compound, space group, theory, L* value, a* value, CIELAB b*, colour coordinate C* (CIELAB)
orthorhombic Co3MnTi2, Cmmm, r²SCAN, 78, -2, -3, 3
monoclinic Hf2InTe4, P2/m, r²SCAN+rVV10, 66, 3, 3, 4
monoclinic SnSc6Ge2Te3, C2/m, r²SCAN, 70, 4, -1, 4
rhombohedral Zn3Hf, R-3m, r²SCAN, 79, 0.00, 9, 9
SrGaGe2, P-3m1, r²SCAN, 74, 3, -3, 4
CaSc3Pd4, R-3m, r²SCAN, 75, 4, 12, 13
orthorhombic InAuNb4, Cmmm, r²SCAN, 78, 2, 2, 3
fluorite-type erbium dihydride, -, r²SCAN, 46, -15, -22, 27
cubic ZnAg2La, Fm-3m, r²SCAN, 83, -2, 23, 23
tetragonal BiAg3Pd4, I4/mmm, r²SCAN, 80, 2, 1, 2
rhombohedral GaMg3Sr2, R-3m, r²SCAN, 86, -1, 13, 13
Hf3PdN, Cmcm, r²SCAN, 78, -1, 5, 5
tetragonal CuCaSi, I4_1md, r²SCAN, 82, -4, 10, 11
La5AgTe4, Immm, r²SCAN+rVV10, 53, 6, -4, 7
orthorhombic In4Pd5Sr2, Fmmm, r²SCAN, 81, 0.00, 9, 9
monoclinic La3Te2S2, C2/m, r²SCAN+rVV10, 48, 6, -14, 15
tetragonal Al9Co2Sr, I4_1/amd, r²SCAN, 80, 1, 3, 3
orthorhombic AgCuMg4La2, Amm2, r²SCAN, 86, -1, 1, 2
tetragonal CuNbSi2, P4/nmm, r²SCAN, 78, 0.00, 2, 2
tetragonal Al15Ga4Zn, P4/mmm, r²SCAN, 96, 0.00, -1, 1
tetragonal ZnNi4La2P3, P-4m2, r²SCAN, 71, 0.00, -1, 1
hexagonal PtCo4V, P6/mmm, r²SCAN, 83, 0.00, -2, 2
monoclinic GaCu2Y2, C2/c, r²SCAN, 82, -1, 17, 17
hexagonal ordered Hf0.75Zr0.25N, P6_3/mmc, r²SCAN, 88, 0.00, 6, 6